Simulation summary

An O atom (bonded to 3 In and 1 Zn; 3.99 Å from the defect) at an O vacancy holding two H (charge 0; as two H on metals; the missing O was bonded to 1 Ga and 3 Zn; nearest metals Zn at 1.9 Å, Zn at 2.0 Å, Zn at 2.5 Å, Ga at 3.2 Å and Zn at 3.3 Å) in amorphous oxide with a metal composition of In:Ga:Zn = 2:1:3 was studied in HSE06 on r2SCAN geometries (remark: such values missed their lab check; a learned potential made the glass), where its quadrupole coupling C_Q of ¹⁷O equals -2.97 MHz.
Within DFT (r2SCAN), Fe_Hf in cubic HfN (Fm-3m, cubic) is found to have a Bader charge of Fe of 0.99 e, a magnetic moment of Fe of 3.06 μB, a relaxation volume of -2.3 Å³ and a shortest Fe-N distance of 2.30 Å.
Within r2SCAN+rVV10 on rescaled r2SCAN geometries, I migration by the interstitial mechanism in IrAl (Pm-3m) (remark: not checked against measurements; the real crystal is probably full of vacancies, unlike this ideal one; the small cell strains the interstitial, raising its energy; the small cell strains the saddle, raising its energy) is found to have a migration barrier for diffusion in three dimensions (without zero-point energy) of 1.26 eV and a migration barrier for diffusion in three dimensions (with zero-point energy from r2SCAN) of 1.25 eV.
Within hybrid DFT (HSE06), Ag_i in monoclinic HfO2 (P21/c, monoclinic) (charge 0, spin 1/2, about C1 symmetry, nucleus: Hf with 7 O at 2.06 to 2.27 Å and 1 Ag at 2.75 Å, 2.75 Å from the atom with the most spin) (remark: hardly checked against measurements for such a metal; this charge is never the stable one; the orbital term is left out, and may be large; the isotropic part lacks core polarization) is found to have an isotropic ¹⁷⁷Hf hyperfine coupling a of 5.67 MHz and an axial ¹⁷⁷Hf hyperfine coupling b (A∥ = a + 2b) of 4.59 MHz.
Within LAK on r2SCAN geometries, an In atom (bonded to 6 O at 2.12 to 2.37 Å) in a-In-Ga-O (cation ratio In:Ga = 3:1) (quenched sample no. 8, free of defects) (remark: such values missed their lab check, which had only other elements; a learned potential made the glass) is found to have a quadrupole coupling C_Q of ¹¹⁵In of -133 MHz.
F-43m AlP containing 3.8×10²⁰ cm⁻³ of Ge_P defects (1.56% of P sites) (periodic dopant array, charge state q = 0, cell fixed to the undoped r2SCAN lattice, local symmetry 3m, no SOC) was studied in LAK on r2SCAN geometries (remark: not checked against measurements; another form is close in energy, and other methods may prefer it; the valence band edge is ill-defined), where its calculated mean energy of the second-lowest minority-spin Ge p level in the gap (above the valence band edge) equals 0.92 eV, its calculated bottom of the second-lowest minority-spin Ge p level in the gap (above the valence band edge) equals 0.82 eV, its calculated top of the second-lowest minority-spin Ge p level in the gap (above the valence band edge) equals 1.06 eV, its filling of the second-lowest minority-spin Ge p level in the gap equals 0.0 % and its share on Ge of the second-lowest minority-spin Ge p level in the gap equals 38 %.
Cu_Sc substitutional defect at the Σ3 (112)/[1-10] symmetric tilt GB in L1₂ Al3Sc (0.61 at/nm² of solute) was studied in RPBE (remark: not checked against measurements), where its segregation energy from the same sort of site in bulk Al3Sc (negative if bound) (most stable site) equals -1.25 eV.
Within RPBE on rescaled r2SCAN geometries, an unsupported 1.28-nm-thick nanosheet with (100) faces, made of orthorhombic NiSi (Pnma, orthorhombic) (20 atomic layers, Si termination top and bottom, bulk-truncated d12(Si–Ni) = 0.87 Å, ordered O adatoms (5.4 nm⁻²) on the top face only, 300 K, I ∥ [010]) (remark: not checked against measurements) is found to have a ballistic conductance per width (Fermi level shifted by -0.2 eV) of 9.14 G₀/nm, a ballistic conductance per width (Fermi level shifted by -0.1 eV) of 8.85 G₀/nm, a ballistic conductance per width (Fermi level shifted by +0.1 eV) of 7.76 G₀/nm and a ballistic conductance per width (Fermi level shifted by +0.2 eV) of 8.57 G₀/nm.
IrH(CO)4* dissociation to Ir(CO)4* + H* on CO/Ir(111) with 5.8 CO species/nm² (supercell area of 1.03 nm²) was studied in RPBE//rev-vdW-DF2 (remark: the layer rearranges into a higher form than its reference, and a lower one may exist; an adsorbed state may be short-lived; it may split as it lands; only an estimate, as no saddle converged; the reactant is unbound in this method, so this means little), where its activation barrier from the adsorbed reactant equals 0.19 eV.
An O atom (bonded to 4 Zn at 1.95 to 2.03 Å) (the higher in coupling of 2 such) in a-Ga-Zn-O (cation ratio Ga:Zn = 1:5) (quenched sample no. 7, free of defects) was studied in r2SCAN with semicore states (remark: such values missed their lab check; a learned potential made the glass), where its quadrupole coupling C_Q of ¹⁷O equals 2.81 MHz.
the vapor-phase conversion of Pt(CH2CHCH2)2 and N2O to PtO(CH2CHCH2)2 and N2 via oxygen transfer was studied in PW6B95-D3(BJ)//ωB97X-D3(BJ) (remark: the same calculation in ωB97M-V missed its lab check on activation energies; a far lower saddle may exist), where its activation enthalpy at 298 K (from separated reactants, singlet path) equals 199.1 kJ/mol.
Within r2SCAN with semicore states, a Ga atom (bonded to 4 O at 1.81 to 1.88 Å) in amorphous oxide with a metal composition of In:Ga:Zn = 1:4:1 (quenched sample no. 8, free of defects) (remark: such values missed their lab check; a learned potential made the glass) is found to have a quadrupole coupling C_Q of ⁷¹Ga of 17.9 MHz.
The Sn_Ga–Be_Ga center in zinc blende GaAs (F-43m, cubic) (charge 0, Cs symmetry, local vibrational mode: the 2nd highest of 3) was studied in PBEsol at r2SCAN's lattice, where its harmonic wavenumber (64-site cell, one k-point) equals 495 cm-1.
Within LAK on r2SCAN geometries, an O atom (bonded to 3 Ga; 3.27 Å from the defect) at interstitial H (charge +1; as a hydroxyl; nearest metals Ga at 2.4 Å, Ga at 2.4 Å, In at 2.8 Å, In at 2.9 Å and Ga at 3.0 Å) in a-In-Ga-O (cation ratio In:Ga = 1:1) (remark: such values missed their lab check; a learned potential made the glass; includes a lasting rearrangement of the glass) is found to have a quadrupole coupling C_Q of ¹⁷O of 3.66 MHz.
Ta at the Σ = 5 (310)[001] symmetric tilt grain boundary in bcc W (sitting substitutionally on W positions, solute excess counted as 1.26 solute atoms per nm²) was studied in PBEsol + SOC + Landauer transport (remark: the same calculation in r2SCAN missed its lab check on pure metals' clean boundaries; may not be converged), where its specific resistance added to the clean boundary's equals 0.070 fΩ m², its specific resistance equals 1.31 fΩ m², its mean electron reflection probability equals 51.3 % and its Landauer conductance per area equals 0.3927 ×10¹⁵ S/m².
Within r2SCAN+rVV10, layered hexagonal (held flat) Al0.67Sc0.33N with C on 2.08% of the anion sites and O on 2.08% of the anion sites (stress-free, Al32Sc16CN46O SQS supercell, one configuration) is found to have an effective coordination number of Al of 4.5, a mean bond length of Al of 1.972 Å, an effective coordination number of Sc of 4.8, a mean bond length of Sc of 2.111 Å, an effective coordination number of N of 4.5 and a mean bond length of N of 2.011 Å.
A surface O atom (bonded to H and In, and to Ga of the adsorbate; 0.8 Å above the adsorbate-free surface's top heavy atom) beside the adsorbed product of the step O-GaMe2* + H2O → O-GaMe(OH)* + CH4 (earlier: GaMe3 binds at O-H and loses Me as CH4) on hydroxylated bixbyite In2O3(111) substrate with 3.4 × 10¹⁴ bridging OH groups/cm² (surface concentration Γ = 0.56 nm⁻²) was studied in r2SCAN on r2SCAN+rVV10 geometries (remark: the product may have lower forms), where its Bader charge of O (ground state) equals -1.29 e and its Bader charge of O (with the core hole, counting its charge) equals -0.84 e.
Within rev-vdW-DF2 on r2SCAN+rVV10 geometries, the reaction Si-O + H2 → Si-H + H-O of one molecule with one Si-O bond in Si4O5N2 in the amorphous state (averaged over 3 representative bonds) (remark: the same calculation in r2SCAN+rVV10 missed its lab check on reaction energies; a learned potential made the glass; at some sites the attacked bond doesn't fully break) is found to have a reaction energy (from the free gas and the empty glass, negative if favourable) of 1.93 eV.
gaseous BMe2(OSiMe3) (name: dimethyl(trimethylsiloxy)borane) was studied in binary-encounter-Bethe (BEB) theory on G0W0 levels//ωB97X-D3(BJ) (remark: not checked against measurements), where its total electron-impact ionization cross section at 100 eV equals 22.0 Å², its total electron-impact ionization cross section at 200 eV equals 17.3 Å², its total electron-impact ionization cross section at 500 eV equals 10.0 Å² and its total electron-impact ionization cross section at 1000 eV equals 6.06 Å².
neutral aqueous hydrolysis of Al(OH)2(H2O)–AsH2 (a cluster mimicking AlAs) at the Al–As bond (microsolvated by 3 additional waters, hydrolysis in pure water) was studied in ωB97M-V/C-PCM//B3LYP-D4 (remark: this method missed its lab check; the metal has fewer neighbors than in many solids, so may react far more easily than its film; the metal may hold too few waters; ωB97M-V's barriers on metals are below measured ones), where its Gibbs energy barrier at 25 °C (largest rise from the reactants or any minimum reached first) equals 41.7 kJ/mol and its log10 of the Eyring rate per bond in s⁻¹ (25 °C, in pure water) equals 5.5.
Within DFT (PBEsol), the isolated Sb adatom on Ru(0001) at an A step (square microfacet) is found to have an energy at the step's foot relative to the terrace of -1.104 eV.
the gas-phase reaction GeH2(NH2)2 + NH3 → GeH(NH2)3 + H2 was studied in ωB97X-D3(BJ), where its activation entropy at 298 K and 1 bar (from separated reactants, singlet path) equals -161.3 J/(mol K) and its zero-point contribution to the activation enthalpy (from separated reactants, singlet path) equals -2.9 kJ/mol.
an N vacancy near the interface of SiO2 on the polar faces of Al0.25Ga0.75N (3.9 Å into the Al0.25Ga0.75N from interface 1, the metal face, (0001), of Al0.25Ga0.75N against SiO2, at a site bonded to 2 Al + 2 Ga) was studied in hybrid DFT (HSE06) (remark: one site in one model; a metastable level; includes a wider rearrangement of the stack; not converged with the cell's size; an unsure charge correction; this method missed its lab check), where its vertical level above valence band of Al0.25Ga0.75N (charge +3 to +2) equals 1.74 eV, its relaxation energy after the vertical transition (charge +3 to +2) equals 1.08 eV, its vertical level above valence band of Al0.25Ga0.75N (charge +2 to +3) equals -0.34 eV, its relaxation energy after the vertical transition (charge +2 to +3) equals 1.01 eV and its mass-weighted displacement ΔQ between the charge states (+3/+2) equals 3.9 amu^½ Å.
Within DFT (r2SCAN), P substituting for Si at the coincidence interface of Si-terminated CoSi2(111) with N-terminated wurtzite AlN(000-1) (substituting on the most compressed Si site, one solute atom per 1.10 nm², matched at 9:13 surface cells, rotated by 13.9°, AlN strained by 0.7% and 0.7%) (remark: not checked against measurements; an idealized interface, with no sites tried inside the AlN) is found to have a segregation energy from a substitutional site in bulk CoSi2 (negative if bound) of 0.26 eV.
Within harmonic transition-state theory on RPBE//rev-vdW-DF2, the TiSi2(131) surface step SiBr2I2(ad) → SiBr2I(ad) + I(ad) (Strukturbericht C54, Si/Ti-terminated, cell edges a < b < c) (remark: it probably has a faster way to split; a reactant or product has no intact minimum; further bonds break past the saddle) is found to have a log10 of the backward rate constant in s⁻¹ (300 °C, per site at unit coverages) of -1.3.
the gas-phase oxidative addition Mo(CH2CHCHCH2)2 + SiH2Cl2 → Mo(CH2CHCHCH2)2(SiH2Cl)Cl was studied in r2SCAN-D4//ωB97X-D3(BJ) (remark: the same calculation in ωB97M-V missed its lab check on activation energies), where its transition-state enthalpy at 298 K (relative to the separated reactants, singlet path, step 2 of 2) equals -109.9 kJ/mol.
Within r2SCAN+rVV10//rev-vdW-DF2, Mo(CH2CHCH2)Cp(CO)2 adsorbed on Mo(321) precovered with 10.8 H per nm² (supercell area of 1.67 nm²) (remark: the same calculation in rev-vdW-DF2 missed its lab check on clean surfaces; an adsorbate's ring lies on the surface, and has nearly left its metal; an adsorbed state may be short-lived) is found to have a change in adsorption energy from the clean surface (positive if weaker) of 2.79 eV.
A primary knock-on antimony atom in cubic GaSb (F-43m, cubic) (individual trajectory, 144-atom cell, T = 0 K, struck atom bound to 4 Ga atoms and given 8.29 eV of kinetic energy, directed about 3° from [-1-1-1] and 3° from the direction of a bonding partner, Ga atom 2.6 Å forward along the recoil axis at a lateral offset of 0.1 Å) was studied in RPBE on r2SCAN geometries (remark: not checked against measurements), where its potential energy over the perfect crystal's (at the trajectory's highest frame) equals 5.72 eV.
An In atom (bonded to 5 O; 3.88 Å from the defect) at an O vacancy holding one H (charge +1; as H on metal; the missing O was bonded to 2 In and 1 Zn; nearest metals Zn at 1.9 Å, In at 2.2 Å, In at 2.6 Å, Zn at 2.7 Å and In at 3.3 Å) in a-In-Zn-O (cation ratio In:Zn = 5:1) was studied in DFT (r2SCAN) (remark: not checked against measurements; a learned potential made the glass; includes a lasting rearrangement of the glass; without the cell's charged background, about 0.2 eV higher per unit of positive charge; with the core hole its sign may differ), where its initial-state In 1s binding-energy shift (relative to its element's mean in the defect-free film) equals -0.10 eV and its initial-state In 1s binding-energy shift (relative to the same atom without the defect) equals 0.03 eV.
Within DD-PBE0 on HSE06 geometries, the Te_Si–Au_Si center in c-Si (charge +1, spin 1, about C3v symmetry, nucleus: Au with 3 Si at 2.40 Å and 1 Te at 2.74 Å, part of the defect and with the most spin) (remark: transition-metal guests' couplings missed their lab check; the ground state is unsure; the orbital term is left out, and may be large) is found to have an isotropic ¹⁹⁷Au hyperfine coupling a of -38.2 MHz and an axial ¹⁹⁷Au hyperfine coupling b (A∥ = a + 2b) of -10.4 MHz.
Within DFT (r2SCAN), P on Te's site next to P on Te's site in zinc-blende CdTe (F-43m) (charge +2, C1 symmetry, local vibrational mode: the 4th highest of 7 found about its light atoms, shared by the defect's P and P) is found to have a share of the mode's kinetic energy (on one of the defect's two P) of 0.67, a share of the mode's kinetic energy (on the other of the defect's two P) of 0.19, a share of the mode's kinetic energy (on a Cd 2.60 Å from the defect's P, the higher in share of 2 such) of 0.05, a share of the mode's kinetic energy (on a Cd 2.60 Å from the defect's P, the lower in share of 2 such) of 0.04, a share of the mode's kinetic energy (on a Cd 2.55 Å from the defect's P) of 0.03 and an angle of the motion from a ⟨110⟩ direction (for one of the defect's two P) of 8 degrees.
A Zn atom (bonded to 4 O; 2.25 Å from the defect) at an O vacancy holding two H (charge +2; as one H on metal and a hydroxyl; the missing O was bonded to 2 In and 2 Zn; nearest metals Zn at 1.9 Å, In at 2.2 Å, In at 2.5 Å, Zn at 2.6 Å and Ga at 3.3 Å) in amorphous oxide with a metal composition of In:Ga:Zn = 1:1:2 was studied in DFT (r2SCAN) (remark: such values missed their lab check; a learned potential made the glass), where its quadrupole coupling C_Q of ⁶⁷Zn equals 21.7 MHz and its field-gradient asymmetry η equals 0.28.